DFT results

Formula	Case	Method	Remark	N 1s core-level binding energy (CLBE, from the surface's pre-adsorption vacuum level, aligned to one measured peak) [eV]	ΔEB(N 1s) relative to the substrate line [eV]	ΔBE_initial(N 1s) vs. substrate peak [eV]	N 1s XPS shift due to final-state effects, measured from the substrate's own peak [eV]
β-Si3N4(10-10) with 4.5 NH2 and 4.5 NH per nm²	surface N atom (bonded to 3 H and Si; donating an H bond to Br, donating 2 H bonds to N; level with the adsorbate-free surface's top heavy atom) beside reacted HBr (split into Br (with no bond to the surface) and H (on N)), coverage 0.76 per nm²	r2SCAN ΔSCF on r2SCAN+rVV10 geometries	its lab check passed, but had no case like this; other products may be lower	404.26	2.92	2.04	0.88